{"compound": "AlSi4C4N", "space_group": "Pmn2_1, #31", "system": "(010) slab, slab: large", "method": "the study of adsorption in HSE06 (starting from r2SCAN's structures)", "adsorption energy of O by HSE06 [eV]": 1.51, "adsorption energy of S by HSE06 [eV]": -0.07, "adsorption energy of O less that of S by HSE06 [eV]": 1.58}
{"compound": "HgZn17PdTe18", "space_group": "Pmn2_1, #31", "system": "(010) slab", "method": "the study of adsorption in HSE06 (starting from r2SCAN's structures)", "adsorption energy of O by HSE06 [eV]": 2.18, "adsorption energy of S by HSE06 [eV]": 0.63, "adsorption energy of O less that of S by HSE06 [eV]": 1.55}
{"compound": "AgBiS2", "space_group": "R-3m", "system": "(10-14) surface", "method": "the study of adsorption in HSE06 (starting from r2SCAN+rVV10's structures)", "adsorption energy of O by HSE06 [eV]": 1.99, "adsorption energy of S by HSE06 [eV]": 0.52, "adsorption energy of O less that of S by HSE06 [eV]": 1.47}
{"compound": "silver bismuth selenide", "space_group": "Fd-3m, #227", "system": "(100) slab", "method": "the study of adsorption in HSE06 (starting from r2SCAN's structures)", "adsorption energy of O by HSE06 [eV]": 2.09, "adsorption energy of S by HSE06 [eV]": 0.83, "adsorption energy of O less that of S by HSE06 [eV]": 1.26}
{"compound": "V2Cd2C", "space_group": "P-3m1, #164", "system": "(0001) slab", "method": "the study of adsorption in HSE06 (starting from r2SCAN's structures)", "adsorption energy of O by HSE06 [eV]": 1.91}
{"compound": "Ba2Sr4C9", "space_group": "C2/m, #12", "system": "(001) slab", "method": "the study of adsorption in HSE06 (starting from r2SCAN's structures)", "adsorption energy of O by HSE06 [eV]": 0.20, "adsorption energy of S by HSE06 [eV]": -1.63, "adsorption energy of O less that of S by HSE06 [eV]": 1.82}
{"compound": "Ba4SnAs4", "space_group": "P4_2/nmc, #137", "system": "(110) slab", "method": "the study of adsorption in HSE06 (starting from r2SCAN+rVV10's structures)", "adsorption energy of O by HSE06 [eV]": 0.27, "adsorption energy of S by HSE06 [eV]": -0.89, "adsorption energy of O less that of S by HSE06 [eV]": 1.16}
{"compound": "zinc-blende indium phosphide", "system": "(110) slab", "method": "the study of adsorption in HSE06 (starting from r2SCAN+rVV10's structures)", "adsorption energy of O by HSE06 [eV]": 1.11, "adsorption energy of S by HSE06 [eV]": 0.33, "adsorption energy of O less that of S by HSE06 [eV]": 0.77}
{"compound": "YPb2Sn", "space_group": "Cmcm", "system": "(010) surface", "method": "the study of adsorption in HSE06 (starting from r2SCAN's structures)", "adsorption energy of O by HSE06 [eV]": 0.41}
{"compound": "Ni3CoTe8", "space_group": "Pmma", "system": "(011) surface", "method": "the study of adsorption in HSE06 (starting from r2SCAN's structures)", "adsorption energy of O by HSE06 [eV]": 1.69}
{"compound": "In4Al2S9", "space_group": "Cmc21", "system": "(010) surface", "method": "the study of adsorption in HSE06 (starting from r2SCAN+rVV10's structures)", "adsorption energy of O by HSE06 [eV]": 1.77, "adsorption energy of OH by HSE06 [eV]": 1.80, "adsorption energy of O less that of OH by HSE06 [eV]": -0.03}